[SCAN] AuSbO2 in R-3m, #166: formation energy = -0.62 eV per atom
[SevenNet-0 (machine-learned potential)] Hf2CoSi2 in C2/m, #12, biaxially strained by +3% in the (001) plane, cell otherwise fixed: strain energy per atom = 29.82 meV per atom, average in-plane stress (σ_xx + σ_yy)/2 (tensile > 0) = 9.454 GPa
[LDA] MnFe3 in P2/m: near-Fermi-level density of states (DOS, window half-width ≈ 0.2 eV) = 1.155 states/eV per atom, average v_F = 2.686 10⁵ m/s, spin polarization around the Fermi energy = 36.74 %, highest spin moment of any atom = 2.032 Bohr magnetons
[PBEsol] TaCu4Al5 in P4/mmm: atomic volume = 13.6 Å³ per atom
[PBEsol] LaYNi2Ge4 in Amm2, +0.75% biaxial strain in the (001) plane: atomic volume = 18.2 Å³ per atom
[PBEsol] Sc4RhNi2Zn in R-3m: bulk elastic modulus = 115 GPa
[LDA] Sc2PtCu2 in I4/mmm, #139 (remark: doubtful: it includes the strain energy of another functional's geometry): formation energy = -0.64 eV per atom
[rev-vdW-DF2] InBNP in C2/m, #12 (remark: without LO-TO splitting): highest-frequency Γ mode without LO–TO splitting = 1252 cm-1
[PBEsol] Hf2Ir2Co2InGa in P-4m2, #115, -2% equibiaxial strain in (001): atomic volume = 14.9 Å³ per atom
[r2SCAN] CaY3Ga8 in R3m, #160: atomic volume = 19.6 Å³ per atom
[r2SCAN] Mg3HfRh8 in P3m1: formation energy = -0.42 eV per atom
[HSE06] Mn2Fe3Pt2Pd in Pmm2, #25 (remark: not the ground state): calculated electronic band gap = 0.00 eV
[PBEsol] Sr2AsBr in R-3m, #166, in the Sr2AsCl lattice: Debye characteristic temperature from elastic data = 236.3 K
[HSE06] Sr2FeNbO6 in C2/m, #12, under uniaxial strain of +2.4% in the [010] direction (remark: not the ground state): atomic volume = 12.6 Å³ per atom
[MACE-MPA-0 (machine-learned potential)] YPd5Al4 in P4/mmm, #123, under uniaxial strain of -1.5% in the [100] direction: atomic volume = 15.7 Å³ per atom
[PET-MAD-S 1.6+D3(BJ) (machine-learned potential)] In3AlP2Sb2 in Cm (remark: without LO-TO splitting): highest-frequency Γ mode without LO–TO splitting = 353 cm-1